Simulation summary

We ran DD-PBE0 on HSE06 geometries on Ga on Zr's site next to interstitial F in monoclinic ZrO2 [P21/c] (charge -1, spin 1/2, about C1 symmetry, nucleus: Zr with 7 O at 2.09 to 2.29 Å and 1 F at 2.15 Å, 2.22 Å from the atom with the most spin) (remark: this charge is never the stable one; the isotropic part lacks core polarization) and found that its Zr-91 spin-dipolar hyperfine constant A$_{dip}$ (A∥ = A$_{iso}$ + 2A_dip) is 0.71 MHz.